Simulation summary

zinc(II) oxide, carbon substitutional on zinc (CZn), net charge +2, off-centre C in the optimised geometry; r2SCAN + T-matrix (remark: not checked against measurements; the defect's scattering is probably a little low; a weak resonance can come from the cell's size; rough, as an atom is too loosely held to be harmonic); resonant phonon-scattering frequency: 1.3 THz
zinc-blende boron phosphide in #216, antimony substitutional on boron (SbB), charge state +1, 1 unpaired electron; r2SCAN + T-matrix (remark: not checked against measurements; leaves out scattering by the defect's spin or reorientation); resonant phonon-scattering frequency: 2.9 THz
4H-SiC in P63mc, Gd on Si's site, 4H polytype, quasi-cubic (k) Si site, charge -1; r2SCAN + T-matrix (remark: not checked against measurements; the defect's scattering is probably a little low; a weak resonance can come from the cell's size); resonant phonon-scattering frequency: 3.1 THz
diamond cubic Si in Fd-3m, O on Si's site, charge -1, 1 unpaired electron, O relaxed off the site, like an interstitial beside a vacancy; r2SCAN + T-matrix (remark: not checked against measurements; leaves out scattering by the defect's spin or reorientation); resonant phonon-scattering frequency: 2.9 THz